DFT results

crystal  space group  case  functional  remark  result
gaseous CHF2CHF2  -  name: 1,1,2,2-tetrafluoroethane  ωB97M-V//ωB97X-D3(BJ)  -  energy of the relaxed cation relative to the cation at the neutral geometry -1.22 eV
V_O containing one H in amorphous In_1Ga_1Zn_2O_x  -  defect charge +1, H bridging Ga and Zn at 1.62 and 1.87 Å respectively, H to nearest O 2.76 Å  r2SCAN meta-GGA  a learned potential made the glass; this method's wavenumbers just missed their lab check  highest harmonic wavenumber of H 1633 1/cm; net Bader charge of H -0.43 e
the gas-phase dissociation AlH(CF3)⁻ → Al(CF3) + H⁻  -  -  ωB97M-V//ωB97X-D3(BJ)  not checked against measurements  D(0 K) 2.87 eV
α-cristobalite SiO₂(101) surface with 4.9 single silanol groups per nm²  -  Cl atom (bonded to Zn; accepting an H bond from O; one of 2 alike) of intact adsorbed ZnCl2, coverage 0.61 × 10¹⁴ cm⁻²  HSE06 ΔSCF on r2SCAN+rVV10 geometries  its lab check passed, but had no case like this  Cl 2p3/2 binding energy (referenced to the vacuum level of the adsorbate-free surface, calibrated to one measured line) 204.30 eV
the gas-phase dissociative electron attachment e⁻ + n-C3F7I → C2F5⁻ + CF2I  -  parent molecule: heptafluoro-1-iodopropane  r2SCAN-D4//ωB97X-D3(BJ)  not checked against measurements  0 K thermochemical threshold energy 1.69 eV
the fcc Ir(111) / 15 atomic planes of Ta-terminated rock-salt TaN(111) / fcc Ir(111) junction  -  listed from the bottom up, matched at 4:3:4 surface cells, strained by up to 0.7%, each crystal's close-packed rows turned from the last one's by 30° then 30°, the two leads aligned  PBEsol + Landauer transport  the same calculation in r2SCAN missed its lab check on sharp joins of pure metals; an idealized interface; a lower structure may exist  specific resistance (resistance × area) 1.95 fΩ m²; mean electron reflectivity 78.7 %; Landauer conductance divided by cross-sectional area 0.4045 ×10¹⁵ S/m²
Mo3Al  Pm-3n  free-standing 0.6 nm diameter [111] nanowire, 16 atoms per repeat, as Al4Mo12  RPBE on rescaled r2SCAN geometries  not checked against measurements  per-atom excess energy E_exc vs. bulk (0 K) 1.709 eV per atom; excess energy per unit nominal surface area at 0 K 2.67 J/m²
amorphous InGaZnO4 of low density (4.75 g/cm³)  -  O atom (bonded to 2 In, 1 Ga and 1 Zn; 2.70 Å from the defect) at an O vacancy holding one H (charge -1; as H on metal; the missing O was bonded to 1 In and 2 Ga; nearest metals Ga at 1.6 Å, Ga at 1.8 Å, In at 2.3 Å, Zn at 3.2 Å and Zn at 3.2 Å)  r2SCAN meta-GGA  such values missed their lab check; a learned potential made the glass; metals trap two of the electrons, and in HSE06 such forms are almost never as stable as charge +1  ¹⁷O QCC (C_Q) 3.96 MHz; EFG asymmetry parameter η 0.64
gaseous CH3OO  -  name: methylperoxyl radical  binary-encounter-Bethe (BEB) theory on Hartree-Fock orbitals with an ωB97M-V threshold  not checked against measurements  electron kinetic energy at the ionisation cross-section peak (E_peak) 96 eV
Zn/Ge co-substituted wurtzite GaN with cation-site fractions of 16.7% Zn and 16.7% Ge  -  fully relaxed, single Ga₃₂Zn₈Ge₈N₄₈ SQS  r2SCAN+rVV10  not checked against measurements  static dielectric constant in the c-plane, strain-clamped 10.15; static dielectric constant along c at fixed strain 11.10
wurtzite ZnO with Mg on 50% of the cation sites  -  (0001) film at +3% biaxial strain, one quasi-random Zn24Mg24O48 cell  r2SCAN+rVV10  -  V per cation 23.69 Å³; c/a ratio 1.462; mean wurtzite u value 0.4091; mean biaxial stress (tension positive) 4.3 GPa
loss of one H atom from adsorbed CNH₂ to the Co/Si-terminated CoSi(100) surface, leaving CNH* and H*  -  -  RPBE//rev-vdW-DF2  -  activation barrier relative to the adsorbed reactant 0.87 eV
4H-silicon carbide  -  vacancy-H pair (Va_{Si}–Hᵢ), 4H polytype, charge -1, spin 1, on the hexagonal site of Si, about C3v symmetry, nucleus: H with 1 C at 1.10 Å, part of the defect, 2.49 Å from the atom with the most spin  DD-PBE0 on HSE06 geometries  -  isotropic hyperfine constant a of the ¹H nucleus 0.01 MHz; ¹H anisotropic hyperfine constant b (A∥ = a + 2b) 0.58 MHz; Voronoi atomic spin population ρ 0.037 electrons
Co impurity at the (10-11) symmetric tilt boundary with [1-210] tilt axis in hexagonal close-packed Ru  -  areal solute density 1/0.66 nm⁻²  RPBE  the same calculation in r2SCAN missed its lab check  segregation energy at the preferred site with respect to the substitutional position in bulk Ru (negative = exothermic) -0.37 eV
P substituting for Al at the (101)[010] symmetric tilt grain boundary in θ-CuAl2  -  4.34 solute atoms per nm²  r2SCAN + Landauer transport  this method missed its lab check on pure metals' clean boundaries; a lower structure of the clean boundary exists; may not be converged  solute-induced increase in specific grain boundary resistance 0.495 fΩ m²; specific resistance (resistance × area) 1.16 fΩ m²; mean electron reflectivity 53.2 %; Landauer conductance divided by cross-sectional area 0.4574 ×10¹⁵ S/m²
Ge dangling bond (backed by two Si and one Ge) with added H near the interface of SiO2 on relaxed Si0.5Ge0.5(001)  -  in the Si₀.₅Ge₀.₅, 1.4 Å away from interface 1  HSE06 hybrid DFT  one site in one model; a lower structure may be missing; this method missed its lab check  binding energy (positive if bound) relative to interstitial H 8.6 Å into the Si0.5Ge0.5 (Fermi level at the VBM of Si0.5Ge0.5) 1.86 eV; binding energy (positive if bound) relative to interstitial H 8.6 Å into the Si0.5Ge0.5 (Fermi level at mid-gap of Si0.5Ge0.5) 2.17 eV; binding energy (positive if bound) relative to interstitial H 8.6 Å into the Si0.5Ge0.5 (Fermi level at the CBM of Si0.5Ge0.5) 1.39 eV
sinoite (disilicon dinitride oxide)  -  vacancy-H pair (Va_{N}–Hᵢ), charge +1, spin 1/2, about C1 symmetry, nucleus: N with 3 Si at 1.70 to 1.73 Å, 3.17 Å from the atom with the most spin  r2SCAN on HSE06 geometries  this charge is never the stable one  ¹⁴N NQCC -2.12 MHz; Voronoi atomic spin population ρ 0.054 electrons
an isolated pair of neutral Ge and Tc atoms  -  lowest electronic state found, relative to the separate atoms  scalar-relativistic LDA  not checked against measurements  interatomic potential at 0.7 Å 621.4 eV; interatomic potential at 0.8 Å 372.8 eV; interatomic potential at 0.9 Å 232.4 eV; interatomic potential at 1 Å 146.5 eV; interatomic potential at 1.1 Å 92.34 eV; interatomic potential at 1.2 Å 57.94 eV
polycrystalline fcc Ir conductor line with an insulating liner 2 nm thick  -  aspect ratio 2, 295 K, diffuse walls, grain length = line width  PBEsol + a Boltzmann-Landauer line model  not checked against measurements; some of the line model's inputs missed their lab checks  line resistance per unit length at 10 nm trench width 1670 Ω/μm; line resistance per unit length at 15 nm trench width 385 Ω/μm; line resistance per unit length at 20 nm trench width 156 Ω/μm; line resistance per unit length at 50 nm trench width 13.4 Ω/μm
CH2CC adsorbed on Al-terminated RuAl(100) precovered with 1.9 tmm per nm²  -  1.07 nm² cell, tmm: trimethylenemethane  rev-vdW-DF2  -  net Bader charge of the adsorbate -1.61 e; change in work function due to adsorption 0.28 eV; upper end of the adsorbate's harmonic vibrational spectrum 3000 1/cm
BH₃/Rh(111) with 1.3 acac nm⁻² preadsorbed  -  1.57 nm² cell, acac: acetylacetonate  r2SCAN+rVV10//rev-vdW-DF2  the same calculation in rev-vdW-DF2 missed its lab check on clean surfaces; the slab's lower magnetic state isn't used; the clean surface's cell may differ in width  change in adsorbate binding energy from the clean surface (positive = weakened, negative = strengthened) 0.04 eV
0.5 ML O(3-fold hollow)/Mo(110)-(2×1)  -  C atom (bonded to 2 C and O) of intact adsorbed hexafluoroacetylacetone (enol), coverage 0.89 × 10¹⁴ cm⁻²  RPBE ΔSCF on r2SCAN+rVV10 geometries  its lab check passed, but had no case like this; at best metastable, as a reacted form is lower  C 1s BE (vs. EF, one-point calibration to experiment) 285.80 eV
As₂LuNi₄  No. 136  structure optimized with r2SCAN  HSE06 + Boltzmann transport with a constant relaxation time  the same calculation in r2SCAN missed its lab check on Hall coefficients for a constant mean free path; the mean Hall coefficient's sign depends on the scattering that is assumed; so anisotropic that a polycrystal's value can lie far from the mean  ordinary RH at 295 K (H ∥ a, low-field limit, negative if electron-like) 1.95 ×10⁻¹⁰ m³/C; low-field ordinary Hall coeff. (295 K, B ∥ c, n-type negative) 5.89 ×10⁻¹⁰ m³/C; directional mean of the ordinary Hall coefficient for ωcτ ≪ 1 at 295 K (RH < 0 for electrons) 3.27 ×10⁻¹⁰ m³/C
Rh₂Si₂Y  No. 139  -  PBEsol + Boltzmann transport  the same calculation in r2SCAN missed its lab check  ρph along the a axis at 373 K 30.2 μΩ cm; c-axis phonon-limited resistivity at 373 K 13.9 μΩ cm; directionally averaged electron-phonon resistivity at 373 K 21.7 μΩ cm
amorphous MgSiO3  -  reaction Mg-O + H2O → Mg-OH + H-O of one molecule with one Mg-O bond, at one 3.04 Å bond picked as typical, with the attacked Mg bonded to 5 O, and the leaving O to 2 Si at angles of 77° and 149° to the bond  transition-state theory on r2SCAN+rVV10  not checked against measurements; a learned potential made the glass; other bonds change too; may be several orders of magnitude too high; the search is unsure in glasses with a metal; the attacked bond doesn't fully break; counted from a lower form of the glass; no tunnelling or back reaction  log10 of the number of reactions per bond per second at 25 °C when equilibrated with the gas at 1 bar -17.3
amorphous HfO2 with 6.7 OH per nm²  -  TiCl4 adsorbed, 1.19 nm² cell  transition-state theory on HSE06-D3(BJ)//r2SCAN+rVV10  not checked against measurements; includes a surface proton's move; one patch of a glass that a learned potential made; the adsorbed molecule has a nearly broken bond  Arrhenius Ea for molecular desorption at 250 °C 2.32 eV; log10 k_des (k_des in s⁻¹) for desorption of the intact molecule at 150 °C -9.4; log10 k_des (k_des in s⁻¹) for desorption of the intact molecule at 250 °C -4.1; log10 k_des (k_des in s⁻¹) for desorption of the intact molecule at 350 °C -0.5; log10 k_des (k_des in s⁻¹) for desorption of the intact molecule at 450 °C 2.1
barium-doped ZrO₂ in the polar Pca2_1 phase, Ba on 3.12% of cation sites with compensating V_O on 1.56% of O sites  -  (111) film, equibiaxial strain +1%, one SQS realization (Zr₃₁BaO₆₃), lowest unconstrained path found for polarization switching in 32 f.u.  DFT-LDA  not checked against measurements  ferroelectric switching energy barrier 42.1 meV per formula unit
solid Al2(dmae)2Cl4  -  molecular crystal, sp. gr. P21/c, Z(primitive) = 2, assumed isotypic with the Ga analogue  rev-vdW-DF2  -  d_avg(Al–Cl) 2.193 Å; d_avg(Al–O) 1.864 Å; d_avg(Al–N) 2.077 Å; min. intermol. H-H dist. 2.04 Å; smallest intermolecular Cl–H separation 2.72 Å; smallest intermolecular C–H separation 2.95 Å
3C-SiC (space group F-43m) with 1.56% of the Si atoms replaced by P (7.6×10²⁰ cm⁻³)  -  periodic neutral impurities, r2SCAN lattice of the undoped host, spin-orbit coupling neglected  r2SCAN meta-GGA  not checked against measurements  number of delocalised electrons contributed per dopant 1
B + Ne system (two neutral atoms in free space)  -  lowest state found, impact parameter b = 0, vs. Ecm  scalar-relativistic CCSD(T)  not checked against measurements  distance of closest approach r0 at E = 1 eV 1.777 Å; distance of closest approach r0 at E = 3 eV 1.361 Å; distance of closest approach r0 at E = 10 eV 1.011 Å; distance of closest approach r0 at E = 30 eV 0.789 Å; distance of closest approach r0 at E = 100 eV 0.578 Å; distance of closest approach r0 at E = 300 eV 0.4012 Å
gaseous TiMeF3⁻  -  doublet, anion of: trifluoro(methyl)titanium  ωB97X-D3(BJ)  -  zero-point vibrational energy (ZPVE) 1.072 eV; lowest harmonic vibrational frequency 92 1/cm; highest harmonic frequency ω_max 3074 1/cm
the reactant complex of the gas-phase ligand exchange Al(CH3)2Cl + BH3 → AlH(CH3)2 + BH2Cl  -  singlet  ωB97X-D3(BJ)  -  separation of the boron and chlorine atoms between which the reaction forms a bond 3.71 Å; MBO of the B–Cl bond that forms in the reaction 0.00